Simulation summary

formula & symmetry & system & lab value & theory & electron affinity χ [eV] \\
\hline
clathrate-I silicon (1 1 0) & - & terminated by Si over Si and 2 Si, from the bulk band edges & Si (cubic, Fd-3m): electron affinity 4.01 eV & DFT (r2SCAN) & 4.22 \\
AgCuHgSiSe4 & I-4 & (001) surface, ending in Cu (out of AgCu) over 2 Se, from the bulk band edges & - & DFT (r2SCAN) & 4.84 \\